Simulation summary

Calculations on a manganese substitutional on gallium (Mn_Ga) in hexagonal gallium mononitride (charge +2, spin 1, about C3v symmetry, nucleus: Ga with 4 N at 1.92 to 2.05 Å, 3.21 Å from the atom with the most spin, mean of 9 alike) with HSE06 (remark: the isotropic part lacks core polarization) yield a principal ⁶⁹Ga hyperfine value (smallest in size) of 24.3 MHz, a principal ⁶⁹Ga hyperfine value (middle in size) of 24.5 MHz and a principal ⁶⁹Ga hyperfine value (largest in size) of 29.7 MHz.
Calculations on an iron substitutional on gallium (Fe_Ga) in beta-gallium sesquioxide (#12) (charge +1, spin 2, on the Ga site with 6 O at a mean 2.00 Å, about C1 symmetry, nucleus: Ga with 6 O at 1.92 to 2.15 Å, 3.11 Å from the atom with the most spin) with HSE06 (remark: the ground state is unsure; the isotropic part lacks core polarization) yield a principal ⁶⁹Ga hyperfine value (smallest in size) of 4.94 MHz, a principal ⁶⁹Ga hyperfine value (middle in size) of 5.10 MHz and a principal ⁶⁹Ga hyperfine value (largest in size) of 7.49 MHz.